{"compound": "cubic Pt₂Bi₂O₇", "space_group": "No. 227", "method": "DFT-HSE06", "calculated minimum direct band gap [eV]": 2.24, "calculated Eg (with SOC) [eV]": 1.83}
{"compound": "triclinic Zr₃O₃N₂", "space_group": "No. 2", "method": "DFT-r2SCAN", "bulk modulus B [GPa]": 163}
{"compound": "trigonal Mo₂HfO₈", "space_group": "No. 164", "method": "DFT-HSE06", "calculated band gap Eg [eV]": 4.8}
{"compound": "Zr3TeO8", "space_group": "P-1", "system": "neutral O vacancy", "method": "DFT-r2SCAN", "M_tot(with vacancy) − M_tot(pristine) [μB]": 0.00}
{"compound": "trigonal MgSb₂O₆", "space_group": "No. 150", "system": "(0001) face", "method": "r2SCAN+rVV10", "remark": "may be polar", "surface energy γ [J/m2]": 1.6}
{"compound": "monoclinic Al₁₉Cu₆Se₃₂", "space_group": "No. 8", "method": "DFT-r2SCAN", "average volume per atom [Å³/atom]": 24}
{"compound": "monoclinic Co₂Mn₂GeSi", "space_group": "No. 11", "system": "(101) face", "method": "RPBE", "remark": "on (101), C next to Co, Mn and Si, O to Co and Mn", "dissociative adsorption barrier of gas-phase CO (RPBE) [eV]": 0.76, "ΔE‡(CO* dissociation, RPBE) [eV]": 2.65, "DFT-RPBE transition state energy for dissociative chemisorption of CO [eV]": 0.76, "RPBE dissociative adsorption energy of CO (adjacent fragments) [eV]": -1.15}
{"compound": "hexagonal Nb₃SrO₆", "space_group": "No. 174", "method": "DFT-r2SCAN", "rigidity modulus [GPa]": 53, "Young's modulus of elasticity [GPa]": 137}
{"compound": "rhombohedral GaInO₃", "space_group": "No. 160", "method": "DFT-HSE06", "calculated minimum direct band gap [eV]": 3.33, "calculated Eg (with SOC) [eV]": 3.11, "expt.": "GaInO3 (β-Ga2O3 type, C2/m): band gap 3.3 eV (approximate)"}
{"compound": "tetragonal Cu₆Pt₄Ni₄Sb₅", "space_group": "No. 82", "method": "DFT-r2SCAN", "bulk modulus B [GPa]": 126}
{"compound": "hexagonal BSe", "space_group": "No. 190", "method": "r2SCAN+rVV10", "total magnetic moment per atom [Bohr magnetons per atom]": 0.0}
{"compound": "monoclinic ZnRb₂Br₄", "space_group": "No. 11", "system": "(10-1) face", "method": "DFT-r2SCAN", "surface energy γ [J/m2]": 0.1}
{"compound": "Cu5Hg4Si", "space_group": "Cmmm", "method": "DFT-r2SCAN", "average volume per atom [Å³/atom]": 17}
{"compound": "trigonal SnHfB", "space_group": "No. 164", "method": "DFT-r2SCAN", "bulk modulus B [GPa]": 125}
{"compound": "hexagonal Nb₁₂Ta₇N₂₀", "space_group": "No. 187", "method": "DFT-r2SCAN", "total magnetic moment per atom [Bohr magnetons per atom]": 0.0}
{"compound": "cubic TiSi₁₅C₁₆", "space_group": "No. 217", "system": "(110) face", "method": "RPBE", "C adsorption energy (RPBE) [eV]": 2.25}
{"compound": "cubic Th₄InTe₃", "space_group": "No. 229", "system": "(321) face", "method": "r2SCAN+rVV10", "surface energy γ [J/m2]": 1.1}
{"compound": "Sn₂Ho₂O₇ pyrochlore", "method": "r2SCAN+rVV10", "electron DOS mass [m_0]": 0.35, "DOS effective mass md* for holes [m_0]": 4.46, "minimum energy separation to the next conduction band for states near the CBM [eV]": 1.70, "electron effective mass in the lightest direction [m_0]": 0.36, "largest principal value of the conduction-band effective mass tensor [m_0]": 0.36, "absolute CBM offset between spin channels [eV]": 0.00}
{"compound": "Fe2P-type Pt₂Ge", "space_group": "No. 189", "system": "compare: structure", "method": "RPBE", "RPBE equilibrium volume [Å³/atom]": 16.16, "energy of formation E_f at the RPBE level [eV atom⁻¹]": -0.339}
{"compound": "orthorhombic Sn₆MoNb₈CsSb₅", "space_group": "No. 65", "method": "a learned potential, on a structure that the potential relaxed and DFT didn't", "mean atomic volume of the structure optimised with a machine-learned potential and not with DFT [Å³/atom]": 25.12, "MLFF formation energy E_form of the MLFF-optimised structure without DFT re-optimisation [eV atom⁻¹]": -0.232, "MLP-predicted formation energy with respect to competing phases for a structure relaxed by the MLP only, without DFT [meV atom⁻¹]": 83}
{"compound": "trigonal Zr₃Te₄", "space_group": "No. 164", "method": "r2SCAN+rVV10", "ρ_calc [g/cc]": 7.01, "decomposition energy (negative if stable) [meV atom⁻¹]": 86, "E_coh [eV atom⁻¹]": 4.99, "electronic density of states at the Fermi level N(EF) [per eV per atom]": 0.64}
{"compound": "tetragonal Zr₃Si", "space_group": "No. 86", "system": "(100) face", "method": "DFT-r2SCAN", "surface energy γ [J/m2]": 1.9}
{"compound": "Al2Si2O7", "space_group": "P-31m", "system": "(10-10) surface", "method": "DFT-r2SCAN", "ionization potential [eV]": 7.1}
{"compound": "orthorhombic Bi₂ZrSc", "space_group": "No. 58", "method": "r2SCAN+rVV10", "E_f [eV atom⁻¹]": -0.7}